[DFT (PBEsol)] cubic CuPdZn2 (space group Fm-3m): frequency of the lowest Γ-point optical mode (negative values denote imaginary frequencies) = 134.1 cm^-1
[r2SCAN meta-GGA] Ge7S5SeTe (space group R3m) (remark: doubtful: it relaxed to a cell whose proportions differ from the given one's by over 8%; without LO-TO splitting): maximum zone-center phonon frequency (no LO-TO splitting) = 281 cm^-1
[TASK] tetragonal C4Si3Zr (space group P-4m2): electron effective mass m* = 0.34 m0
[r2SCAN+D3(BJ)] monoclinic AsCl2PTe2 (space group Pm): V/N = 26.6 Å³/atom
[DFT (PBEsol)] rhombohedral Al2P2Sr (space group R-3m): G_Hill = 43.47 GPa, Hill-averaged Young's modulus = 107.3 GPa, stiffness matrix element C11 = 135.7 GPa, stiffness matrix element C12 = 32.36 GPa, stiffness matrix element C13 = 37.04 GPa, stiffness matrix element C33 = 122.6 GPa
[r2SCAN+D3(BJ)] RbBeCl3 (space group Cmc21): electron effective mass m* = 0.45 m0
[PET-OMAD-S (machine-learned potential)] tetragonal CGe2Pt3Zr3 (space group I-4m2): frequency of the lowest Γ-point optical mode (negative values denote imaginary frequencies) = 35.22 cm^-1
[r2SCAN meta-GGA] monoclinic Ba2Cu3O6Sr (space group C2/m), under biaxial strain of +1.6% in the (100) plane: frequency of the lowest Γ-point optical mode (negative values denote imaginary frequencies) = 104.3 cm^-1
[DFT (PBEsol)] orthorhombic AuTa4 (space group Fmmm), under biaxial strain of -3% in the (010) plane: density of states N(E) averaged over approximately EF ± 0.2 eV = 0.859 states/eV per atom, ΔE vs. the undeformed cell = 29.37 meV/atom, ⟨σ∥⟩ (tension positive) = -9.857 GPa
[DFT (PBEsol)] monoclinic AgF5K2Rb2 (space group C2/m): electron effective mass m* = 0.63 m0
[DFT-LDA] Zn2OSe (space group P3m1), at 1 GPa (remark: without LO-TO splitting): maximum zone-center phonon frequency (no LO-TO splitting) = 489 cm^-1
[r2SCAN meta-GGA] SrLa (space group P-3m1), on the lattice of CaLa (remark: doubtful): ⟨vF⟩ = 2.189 10⁵ m/s